Calculated properties

- Ti Σ7(21-30) grain boundary with P: VASP (PBEsol) grain boundary energy (GBE) 0.168 J m⁻², segregation energy E_seg -0.839 eV per solute, energy of segregation of the least tightly bound solute -0.839 eV, eGB 0.326 angstrom
- Al Σ5(310) with B and Mg: VASP (PBEsol) grain boundary energy (GBE) 0.068 J m⁻², work of separation W_sep 1.85 J m⁻², segregation energy E_seg -0.397 eV per solute
- Ti Σ7(21-30) grain boundary with Si: our DFT code (PBE) grain boundary energy (GBE) 0.430 J m⁻², segregation energy E_seg -0.454 eV per solute, energy of segregation of the least tightly bound solute -0.454 eV, eGB 0.529 angstrom
- Bi-segregated Σ5(310) GB in Ir: our DFT code (PBE) grain boundary energy (GBE) -0.198 J m⁻², segregation energy E_seg -2.59 eV per solute, energy of segregation of the least tightly bound solute -2.59 eV, eGB 1.31 angstrom
- Ta Σ5(210) STGB with Be–H co-segregation: VASP (PBEsol) grain boundary energy (GBE) 0.093 J m⁻², GB embrittlement potency -0.215 eV per solute, eGB 0.616 angstrom
- Pd Σ5(310) with Y: VASP (PBEsol) grain boundary energy (GBE) 0.288 J m⁻², GB embrittlement potency -0.744 eV per solute, energy of segregation of the least tightly bound solute -1.18 eV, eGB 1.16 angstrom
- V Σ5(310) CSL boundary with two atoms of boron: VASP (PBEsol) grain boundary energy (GBE) -1.74 J m⁻², segregation energy E_seg -2.46 eV per solute, GB embrittlement potency -1.43 eV per solute
- Rh Σ5(310) STGB with B–Zr co-segregation: PBE grain boundary energy (GBE) -0.064 J m⁻², segregation energy E_seg -1.06 eV per solute, energy of segregation of the least tightly bound solute -0.707 eV, eGB 1.23 angstrom
- Ca-segregated Σ5(310) GB in Au: PBE grain boundary energy (GBE) -0.250 J m⁻², work of separation W_sep 1.81 J m⁻², energy of segregation of the least tightly bound solute -1.15 eV, eGB 1.20 angstrom
- Cu Σ5(310) with C and Sc: PBE grain boundary energy (GBE) -0.784 J m⁻², segregation energy E_seg -1.08 eV per solute, energy of segregation of the least tightly bound solute -0.713 eV, eGB 1.18 angstrom
- Ni-decorated Ti Σ7(21-30) boundary (2 solute atoms): VASP (PBEsol) grain boundary energy (GBE) -0.285 J m⁻², work of separation W_sep 3.86 J m⁻², segregation energy E_seg -0.914 eV per solute
- Σ11(113) grain boundary in aluminum with segregated copper: our DFT code (PBE) grain boundary energy (GBE) 0.261 J m⁻², work of separation W_sep 1.67 J m⁻², energy of segregation of the least tightly bound solute 0.066 eV, eGB 0.513 angstrom
- Nb Σ5(310) STGB with B–C co-segregation: PBE grain boundary energy (GBE) -0.562 J m⁻², segregation energy E_seg -1.87 eV per solute, GB embrittlement potency -1.27 eV per solute, energy of segregation of the least tightly bound solute -1.29 eV
- W Σ5(210) STGB with B–N co-segregation: PBE grain boundary energy (GBE) -2.94 J m⁻², work of separation W_sep 5.30 J m⁻², energy of segregation of the least tightly bound solute -3.37 eV, eGB 0.656 angstrom
- Σ11(113) grain boundary in aluminum with segregated calcium: VASP (PBEsol) grain boundary energy (GBE) -0.031 J m⁻², segregation energy E_seg -0.468 eV per solute, energy of segregation of the least tightly bound solute -0.468 eV, eGB 0.919 angstrom
- Ir Σ5(310) STGB with S–Y co-segregation: PBE grain boundary energy (GBE) -2.15 J m⁻², segregation energy E_seg -2.78 eV per solute, GB embrittlement potency 1.40 eV per solute, energy of segregation of the least tightly bound solute -2.44 eV
- Fe Σ5(310) STGB with B–Y co-segregation: VASP (PBEsol) grain boundary energy (GBE) -1.21 J m⁻², segregation energy E_seg -2.18 eV per solute, eGB 1.15 angstrom
- Y-segregated Σ5(310) GB in Ag: VASP (PBEsol) grain boundary energy (GBE) -0.083 J m⁻², work of separation W_sep 2.39 J m⁻², segregation energy E_seg -1.17 eV per solute, energy of segregation of the least tightly bound solute -1.17 eV
- B-segregated Σ5(310) GB in Ir: our DFT code (PBE) grain boundary energy (GBE) 0.456 J m⁻², energy of segregation of the least tightly bound solute -1.62 eV, eGB 0.557 angstrom
- Si-decorated Zr Σ7(21-30) boundary (2 solute atoms): PBE grain boundary energy (GBE) -0.167 J m⁻², segregation energy E_seg -1.01 eV per solute, energy of segregation of the least tightly bound solute -1.33 eV, eGB 0.585 angstrom
- Nb Σ5(310) CSL boundary with two atoms of boron: VASP (PBEsol) grain boundary energy (GBE) -1.08 J m⁻², segregation energy E_seg -2.54 eV per solute, GB embrittlement potency -1.73 eV per solute
- Al Σ5(310) STGB with Co–Y co-segregation: VASP (PBEsol) grain boundary energy (GBE) -0.726 J m⁻², work of separation W_sep 2.35 J m⁻², segregation energy E_seg -1.03 eV per solute
- Ti Σ7(21-30) grain boundary with S: PBE grain boundary energy (GBE) 0.344 J m⁻², segregation energy E_seg -0.653 eV per solute, energy of segregation of the least tightly bound solute -0.653 eV, eGB 0.618 angstrom
- Ni Σ5(100) twist with Nb: VASP (PBEsol) grain boundary energy (GBE) 0.880 J m⁻², segregation energy E_seg -0.709 eV per solute, GB embrittlement potency -0.437 eV per solute, energy of segregation of the least tightly bound solute -0.709 eV
- Ag Σ5(310) with B and O: our DFT code (PBE) grain boundary energy (GBE) -1.82 J m⁻², work of separation W_sep 0.695 J m⁻², eGB 1.17 angstrom
- B-segregated Σ5(310) GB in Cu: VASP (PBEsol) grain boundary energy (GBE) -0.151 J m⁻², segregation energy E_seg -1.49 eV per solute, energy of segregation of the least tightly bound solute -1.49 eV, eGB 0.497 angstrom
- Ir Σ5(310) with B and H: our DFT code (PBE) grain boundary energy (GBE) -0.050 J m⁻², eGB 0.640 angstrom
- Σ11(113) grain boundary in aluminum with co-segregated gold and cobalt: our DFT code (PBE) grain boundary energy (GBE) 0.007 J m⁻², work of separation W_sep 1.62 J m⁻², eGB 0.767 angstrom
- W Σ5(210) STGB with B–H co-segregation: PBE grain boundary energy (GBE) -1.33 J m⁻², GB embrittlement potency -0.179 eV per solute, energy of segregation of the least tightly bound solute -1.10 eV, eGB 0.546 angstrom
- Ag Σ5(310) with O and Sc: PBE grain boundary energy (GBE) -1.75 J m⁻², work of separation W_sep 1.03 J m⁻², energy of segregation of the least tightly bound solute -3.10 eV, eGB 1.54 angstrom
- Y-segregated Σ5(310) GB in Ir: our DFT code (PBE) grain boundary energy (GBE) -0.367 J m⁻², segregation energy E_seg -2.84 eV per solute, GB embrittlement potency -0.069 eV per solute, energy of segregation of the least tightly bound solute -2.84 eV
- Y-segregated Σ5(310) GB in Al: PBE grain boundary energy (GBE) -0.417 J m⁻², work of separation W_sep 2.06 J m⁻², segregation energy E_seg -1.41 eV per solute, energy of segregation of the least tightly bound solute -1.41 eV